DFT results

Crystal, Case, Method, Remark, (+5/+4) charge transition level above the VBM of amorphous In3GaZn2O8 [eV], (+4/+2) charge transition level above the VBM of amorphous In3GaZn2O8 [eV]
oxygen-vacancy–nitrogen complex near the interface of an amorphous HfO2 film on amorphous In3GaZn2O8, at a depth of 6.4 Å in amorphous In3GaZn2O8 from interface 1, HISS, one site in one model; the defect moves or rebonds away from this site; includes a wider rearrangement of the stack; its depth differs with its charge; the same calculation in HSE06 missed its lab check, 1.30, 1.74